Calculated properties

Task: estimate the rVV10 result for a nanosheet of Fe2SSe (P2_1/m) (2 layers thick) (remark: doubtful).
Answer: E_vac − EF 4.7 eV

Task: estimate the DFT-PBEsol result for the (100) surface of NiAgIn4 (I422) (13.6 Å film).
Answer: E_vac − EF 4.1 eV